Calculated properties

r2SCAN+rVV10 run on Cs3In2I5Br2 (space group I4/mmm) finished: absorption cross section per unit volume of a small sphere in water from 400 to 700 nm = 3.5 μm²/μm³, absorption cross section per unit volume of a small sphere in water from 700 to 1350 nm = 17 μm²/μm³
r2SCAN run on Ti2VB2 (space group Immm) finished: absorption cross section per unit volume of a small sphere in water from 400 to 700 nm = 13 μm²/μm³, absorption cross section per unit volume of a small sphere in water from 700 to 1350 nm = 5.6 μm²/μm³
r2SCAN run on Ti4FeRh5 (space group P4/mmm) finished: absorption cross section per unit volume of a small sphere in water from 400 to 700 nm = 9.3 μm²/μm³, absorption cross section per unit volume of a small sphere in water from 700 to 1350 nm = 6.1 μm²/μm³
r2SCAN run on RhZnIn (space group P-62m) finished: absorption cross section per unit volume of a small sphere in water from 400 to 700 nm = 20 μm²/μm³, absorption cross section per unit volume of a small sphere in water from 700 to 1350 nm = 5.5 μm²/μm³
r2SCAN run on LaNi2Au3 (space group P6/mmm) finished: absorption cross section per unit volume of a small sphere in water from 400 to 700 nm = 18 μm²/μm³, absorption cross section per unit volume of a small sphere in water from 700 to 1350 nm = 4.3 μm²/μm³
r2SCAN run on Ba2Pt2Sn (space group C2/c) finished: absorption cross section per unit volume of a small sphere in water from 400 to 700 nm = 21 μm²/μm³, absorption cross section per unit volume of a small sphere in water from 700 to 1350 nm = 5.4 μm²/μm³
r2SCAN run on CuAuIn2 (space group Amm2) finished: absorption cross section per unit volume of a small sphere in water from 400 to 700 nm = 11 μm²/μm³, absorption cross section per unit volume of a small sphere in water from 700 to 1350 nm = 2.2 μm²/μm³
r2SCAN run on LaYPdCu (space group Amm2) finished: absorption cross section per unit volume of a small sphere in water from 400 to 700 nm = 23 μm²/μm³, absorption cross section per unit volume of a small sphere in water from 700 to 1350 nm = 7.1 μm²/μm³
r2SCAN run on CaNiSi (space group C2/m) finished: absorption cross section per unit volume of a small sphere in water from 400 to 700 nm = 25 μm²/μm³, absorption cross section per unit volume of a small sphere in water from 700 to 1350 nm = 6.7 μm²/μm³
r2SCAN+U run on tetragonal Sr8Fe8O23 finished: absorption cross section per unit volume of a small sphere in water from 400 to 700 nm = 14 μm²/μm³, absorption cross section per unit volume of a small sphere in water from 700 to 1350 nm = 9.0 μm²/μm³
r2SCAN run on BaPt4B4 (space group I4/m) finished: absorption cross section per unit volume of a small sphere in water from 400 to 700 nm = 15 μm²/μm³, absorption cross section per unit volume of a small sphere in water from 700 to 1350 nm = 4.8 μm²/μm³
r2SCAN run on MgZrAu2Zn2 (space group P-3m1) finished: absorption cross section per unit volume of a small sphere in water from 400 to 700 nm = 19 μm²/μm³, absorption cross section per unit volume of a small sphere in water from 700 to 1350 nm = 8.0 μm²/μm³
r2SCAN run on Ta2WGa2 (space group P4/mbm) finished: absorption cross section per unit volume of a small sphere in water from 400 to 700 nm = 12 μm²/μm³, absorption cross section per unit volume of a small sphere in water from 700 to 1350 nm = 5.0 μm²/μm³
r2SCAN run on La2MgCoAl (space group P4/mmm) finished: absorption cross section per unit volume of a small sphere in water from 400 to 700 nm = 22 μm²/μm³, absorption cross section per unit volume of a small sphere in water from 700 to 1350 nm = 5.1 μm²/μm³
r2SCAN run on Ba2Sr3In5Sn (space group P-6m2) finished: absorption cross section per unit volume of a small sphere in water from 400 to 700 nm = 19 μm²/μm³, absorption cross section per unit volume of a small sphere in water from 700 to 1350 nm = 4.7 μm²/μm³
r2SCAN+rVV10 run on K2Po5 (space group C2/m) finished: absorption cross section per unit volume of a small sphere in water from 400 to 700 nm = 20 μm²/μm³, absorption cross section per unit volume of a small sphere in water from 700 to 1350 nm = 4.8 μm²/μm³
r2SCAN run on EuZrSe3 (space group Pnma) finished: absorption cross section per unit volume of a small sphere in water from 400 to 700 nm = 7.0 μm²/μm³, absorption cross section per unit volume of a small sphere in water from 700 to 1350 nm = 2.3 μm²/μm³
r2SCAN run on MgZn3Al (space group P21/m) finished: absorption cross section per unit volume of a small sphere in water from 400 to 700 nm = 5.6 μm²/μm³, absorption cross section per unit volume of a small sphere in water from 700 to 1350 nm = 2.2 μm²/μm³
r2SCAN run on Ti2TaB (space group Cmcm) finished: absorption cross section per unit volume of a small sphere in water from 400 to 700 nm = 13 μm²/μm³, absorption cross section per unit volume of a small sphere in water from 700 to 1350 nm = 4.2 μm²/μm³
r2SCAN run on YZr2Zn2 (space group Cmcm) finished: absorption cross section per unit volume of a small sphere in water from 400 to 700 nm = 14 μm²/μm³, absorption cross section per unit volume of a small sphere in water from 700 to 1350 nm = 4.8 μm²/μm³
r2SCAN run on CaLaIr4Ga4 (space group P4/mmm) finished: absorption cross section per unit volume of a small sphere in water from 400 to 700 nm = 17 μm²/μm³, absorption cross section per unit volume of a small sphere in water from 700 to 1350 nm = 5.1 μm²/μm³
r2SCAN run on MgRhZn4 (space group Pmma) finished: absorption cross section per unit volume of a small sphere in water from 400 to 700 nm = 15 μm²/μm³, absorption cross section per unit volume of a small sphere in water from 700 to 1350 nm = 3.9 μm²/μm³
r2SCAN run on Cu10Al3 (space group P63/m) finished: absorption cross section per unit volume of a small sphere in water from 400 to 700 nm = 30 μm²/μm³, absorption cross section per unit volume of a small sphere in water from 700 to 1350 nm = 1.7 μm²/μm³
r2SCAN run on LaRh2SnAs (space group P4/nmm) finished: absorption cross section per unit volume of a small sphere in water from 400 to 700 nm = 18 μm²/μm³, absorption cross section per unit volume of a small sphere in water from 700 to 1350 nm = 6.8 μm²/μm³
r2SCAN run on NbPtCuZn (space group F-43m) finished: absorption cross section per unit volume of a small sphere in water from 400 to 700 nm = 14 μm²/μm³, absorption cross section per unit volume of a small sphere in water from 700 to 1350 nm = 2.1 μm²/μm³
r2SCAN run on YNiAs (space group P-6m2) finished: absorption cross section per unit volume of a small sphere in water from 400 to 700 nm = 20 μm²/μm³, absorption cross section per unit volume of a small sphere in water from 700 to 1350 nm = 6.0 μm²/μm³
r2SCAN run on HfNb2Au (space group P4mm) finished: absorption cross section per unit volume of a small sphere in water from 400 to 700 nm = 14 μm²/μm³, absorption cross section per unit volume of a small sphere in water from 700 to 1350 nm = 4.3 μm²/μm³
r2SCAN run on Y3Cu7Zn2 (space group R-3m) finished: absorption cross section per unit volume of a small sphere in water from 400 to 700 nm = 27 μm²/μm³, absorption cross section per unit volume of a small sphere in water from 700 to 1350 nm = 3.8 μm²/μm³
r2SCAN run on Sc2CSe (space group R-3m) finished: absorption cross section per unit volume of a small sphere in water from 400 to 700 nm = 12 μm²/μm³, absorption cross section per unit volume of a small sphere in water from 700 to 1350 nm = 2.3 μm²/μm³
r2SCAN run on yttrium tetraboride (space group P4/mbm) finished: absorption cross section per unit volume of a small sphere in water from 400 to 700 nm = 20 μm²/μm³, absorption cross section per unit volume of a small sphere in water from 700 to 1350 nm = 8.9 μm²/μm³
r2SCAN run on Sc4GeBiSe2 (space group P2/m) finished: absorption cross section per unit volume of a small sphere in water from 400 to 700 nm = 15 μm²/μm³, absorption cross section per unit volume of a small sphere in water from 700 to 1350 nm = 5.7 μm²/μm³
r2SCAN run on Sc2Pt3Ge2 (space group Pbam) finished: absorption cross section per unit volume of a small sphere in water from 400 to 700 nm = 11 μm²/μm³, absorption cross section per unit volume of a small sphere in water from 700 to 1350 nm = 3.2 μm²/μm³